{"compound": "ZrAuIn", "space_group": "F-43m, #216", "system": "(111) slab", "method": "r²SCAN+rVV10", "remark": "may be polar", "surface energy per unit area [J/m²]": 1.68}
{"compound": "V2B", "space_group": "I4/mcm, #140", "system": "(312) slab", "method": "DFT-r2SCAN", "surface energy per unit area [J/m²]": 3.51}
{"compound": "TlScMo2O8", "space_group": "P-3m1", "system": "(0001) surface", "method": "r²SCAN+rVV10", "surface energy per unit area [J/m²]": 0.31}
{"compound": "Li5MgIn2", "space_group": "I4/mmm, #139", "system": "(001) slab", "method": "DFT-r2SCAN", "surface energy per unit area [J/m²]": 0.64}
{"compound": "Hf3TaC4", "space_group": "R-3m", "system": "(01-18) surface", "method": "DFT-r2SCAN", "surface energy per unit area [J/m²]": 1.76}
{"compound": "Fe3InSi2", "space_group": "P6/mmm, #191", "system": "(11-20) slab", "method": "DFT-r2SCAN", "surface energy per unit area [J/m²]": 1.78}
{"compound": "Sr2RhHfO6", "space_group": "P21/c, #14", "system": "(001) slab", "method": "DFT-r2SCAN", "surface energy per unit area [J/m²]": 1.32}
{"compound": "CsYHgSe3", "space_group": "Cmcm, #63", "system": "(150) slab", "method": "DFT-r2SCAN", "surface energy per unit area [J/m²]": 0.30}
{"compound": "Hf2Mo2C3", "space_group": "C2/m", "system": "(001) surface", "method": "DFT-r2SCAN", "surface energy per unit area [J/m²]": 2.38}
{"compound": "Nb5Te4", "space_group": "I4/m, #87", "system": "(530) slab", "method": "DFT-r2SCAN", "surface energy per unit area [J/m²]": 0.37}
{"compound": "dirubidium tungstate", "space_group": "Pnma, #62", "system": "(100) slab", "method": "DFT-r2SCAN", "remark": "perhaps lowered by a distortion", "surface energy per unit area [J/m²]": 0.26}
{"compound": "Fe2MoAl", "space_group": "Fm-3m, #225", "system": "(111) slab", "method": "DFT-r2SCAN", "surface energy per unit area [J/m²]": 2.65}
{"compound": "Nb2CP", "space_group": "P63/mmc, #194", "system": "(10-11) slab", "method": "DFT-r2SCAN", "surface energy per unit area [J/m²]": 2.12}
{"compound": "Mg5Zn6", "space_group": "Cmmm, #65", "system": "(111) slab", "method": "DFT-r2SCAN", "surface energy per unit area [J/m²]": 0.79}
{"compound": "HgCd2Te3", "space_group": "Cc, #9", "system": "(13-3) slab", "method": "DFT-r2SCAN", "surface energy per unit area [J/m²]": 0.23}
{"compound": "ordered In0.75Ga0.25P", "space_group": "P-43m, #215", "system": "(110) slab", "method": "r²SCAN+rVV10", "surface energy per unit area [J/m²]": 0.61}
{"compound": "MnP-type platinum monogermanide", "system": "(210) slab", "method": "r²SCAN+rVV10", "surface energy per unit area [J/m²]": 1.37}
{"compound": "TlIn5S6", "space_group": "P21/m, #11", "system": "(001) slab", "method": "r²SCAN+rVV10", "surface energy per unit area [J/m²]": 0.40}
{"compound": "Sc4ZrO", "space_group": "C2/c, #15", "system": "(310) slab", "method": "DFT-r2SCAN", "surface energy per unit area [J/m²]": 1.44}
{"compound": "L12 Zr3In", "system": "(110) slab", "method": "r²SCAN+rVV10", "surface energy per unit area [J/m²]": 2.09}
{"compound": "trizinc divanadate", "space_group": "Cmce, #64", "system": "(130) slab", "method": "r²SCAN+rVV10", "surface energy per unit area [J/m²]": 0.92}
{"compound": "Ba3SeO6", "space_group": "C2/m", "system": "(31-1) surface", "method": "DFT-r2SCAN", "surface energy per unit area [J/m²]": 0.64}
{"compound": "AgScSe2", "space_group": "P-3m1, #164", "system": "(10-13) slab", "method": "DFT-r2SCAN", "remark": "perhaps lowered by a distortion", "surface energy per unit area [J/m²]": 0.48}
{"compound": "ordered HgGe0.5Si0.5Sb2", "space_group": "I-4, #82", "system": "(101) slab", "method": "r²SCAN+rVV10", "surface energy per unit area [J/m²]": 0.53}
{"compound": "trirutile-type nickel(II) antimonate", "system": "(110) slab", "method": "DFT-r2SCAN", "surface energy per unit area [J/m²]": 1.36}
{"compound": "Zr2Ge", "space_group": "I4/mcm", "system": "(211) surface", "method": "DFT-r2SCAN", "surface energy per unit area [J/m²]": 1.94}
{"compound": "monoclinic strontium monoaluminate", "system": "(011) slab", "method": "DFT-r2SCAN", "surface energy per unit area [J/m²]": 1.49}
{"compound": "NaAg3Ga2", "space_group": "P6/mmm, #191", "system": "(10-10) slab", "method": "DFT-r2SCAN", "surface energy per unit area [J/m²]": 0.77}
{"compound": "SrTeO3", "space_group": "P21/c", "system": "(100) surface", "method": "DFT-r2SCAN", "surface energy per unit area [J/m²]": 0.20}
{"compound": "YZr5O12", "space_group": "P1, #1", "system": "(10-1) slab", "method": "DFT-r2SCAN", "remark": "may be polar", "surface energy per unit area [J/m²]": 1.25}
{"compound": "Ta3Pd2", "space_group": "R-3m, #166", "system": "(10-11) slab", "method": "r²SCAN+rVV10", "surface energy per unit area [J/m²]": 2.42}
{"compound": "Y2CoIn8", "space_group": "P4/mmm, #123", "system": "(001) slab", "method": "DFT-r2SCAN", "surface energy per unit area [J/m²]": 0.82}